Computed values

- fluorinated rutile SnO2(110) (9.3 F/nm²), top Sn atom (originally bonded to 5 O and 1 F) carrying 4 OCH3 (the surface has 4 F fewer), lateral cell area of 1.29 nm²: r2SCAN+rVV10 (remark: a state may be metastable; sensitive to the slab's thickness) Sn Bader charge 2.48 e, net Bader charge of all ligands -2.35 e, outward atomic displacement of Sn 1.62 Å, shortest bond length between the Sn atom and the surface 2.06 Å, N_b(Sn–surface), remaining 2